AgZnVO4 (silver zinc vanadium oxide), (100)-oriented film, approx. thickness 8 Å, S instead of the outermost O / LDA / ionization potential 6.45 eV
H2 S2 Se1 Th2, cerium incorporated on the thorium sublattice (Ce_{Th}) in a sheet, 12.5% Ce doping / r2SCAN (remark: doubtful) / ionization potential 7.51 eV
ordered Rb0.5Na0.5Mg0.25Cd0.75Bi [Fmm2] / r2SCAN / G_VRH 8.66 GPa / E_Hill 22.30 GPa / E_mix (ref. RbNaMg2Bi2 and RbNaCd2Bi2, both P4mm) -3.421 meV/atom / Poisson's ratio (Hill) 0.288 / isotropic aggregate V_P 2.253 km/s / shear sound speed (polycrystalline) 1.230 km/s
Ge14 Sb2 Se19 [P1], near configuration / rVV10 (remark: doubtful: the cells may differ in a second way, such as a distortion that only some of them made, so their differences needn't come from the stated change) / pair interaction energy (negative = attractive) -1.009 eV